First-principles data

With DFT-HSE06, we obtain for CmWN3 (space group Ama2) a computed smallest valence-to-conduction band separation at the same k-point of 2.44 eV and a computed band gap in the presence of spin-orbit coupling of 2.19 eV. Calculations on Rb2NiPu3O12 (space group No. 2) with r²SCAN+U yield a spin splitting between the valence band edges of 0.36 eV and an energy separation between the spin-up and spin-down conduction band minima of 0.35 eV. Calculations on the 99Ru Mössbauer parameters of Ru2AlP (space group No. 63) with DFT-r2SCAN yield a δ_IS (Ru, rel. to Ru metal) of -0.51 mm/s, a Ru Mössbauer quadrupole coupling constant e²qQ of -0.03 mm/s, an electric field gradient V_zz at Ru of -0.34 ×10²¹ V/m² and a Ru quadrupolar asymmetry parameter η_Q of 0.56. Calculations on Mg2Ag3Au2 (space group C2/m) with DFT-r2SCAN yield a stiffness coefficient c46 of 7.0 GPa. Calculations on ScRhZn4 (space group No. 216) with DFT-r2SCAN yield a non-SOC r2SCAN band gap of 0.48 eV. Calculations on YTi3Fe8 (space group No. 160) with DFT-r2SCAN yield an yttrium 4d occupation number per atom of 2.6, an E_F-referenced center of mass of the occupied Y 4d partial DOS of -2.42 eV, a titanium 3d occupation number per atom of 2.9, an E_F-referenced center of mass of the occupied Ti 3d partial DOS of -1.96 eV, an iron 3d occupation number per atom of 6.8 and an E_F-referenced center of mass of the occupied Fe 3d partial DOS of -2.61 eV. Calculations on Ba2Pr2Co4O11 (space group No. 10) with r²SCAN+U yield a barium 5d density of states at the Fermi energy per eV per barium atom of 0.003, a praseodymium 5d density of states at the Fermi energy per eV per praseodymium atom of 0.008, a cobalt 3d density of states at the Fermi energy per eV per cobalt atom of 0.17 and an oxygen 2p density of states at the Fermi energy per eV per oxygen atom of 0.11. With r²SCAN+rVV10, we obtain for C13H10N4O (space group No. 2) a mean atomic volume of 9.2 Å3/atom. With DFT-r2SCAN, we obtain for Sc4CuC2S (space group No. 187) a mean atomic volume of 15.6 Å3/atom. Calculations on Fr3ZnBr5 (space group No. 140) with r²SCAN+rVV10 yield an average Bader charge of Fr of 0.85 e, an average Bader charge of Zn of 1.01 e and an average Bader charge of Br of -0.71 e. With DFT-r2SCAN, we obtain for V5Mo2Rh (space group No. 139) a shear modulus G of 95.4 GPa, a tensile modulus of 252 GPa, a Poisson's ratio (μ) of 0.32, a ρ_calc of 8.29 g/cm³, a bulk modulus of elasticity of 234 GPa and a universal elastic anisotropy index of 0.60. With DFT-r2SCAN, we obtain for LiLaCe2N4 (space group No. 63) a stiffness coefficient c11 of 274 GPa, a stiffness coefficient c12 of 75.6 GPa, a stiffness coefficient c13 of 86.9 GPa, a stiffness coefficient c22 of 228 GPa, a stiffness coefficient c23 of 88.6 GPa and a stiffness coefficient c33 of 203 GPa.